Compound & Space group & Functional & Result \\
\hline
RhPdPt$_{6}$ & #123 & r²SCAN & site-projected magnetic moment of Rh 1.19 μB; site-projected magnetic moment of Pd 0.31 μB \\
CePu$_{2}$O$_{6}$ & #164 & r²SCAN & site-projected magnetic moment of Ce 0.07 μB; site-projected magnetic moment of Pu 3.64 μB \\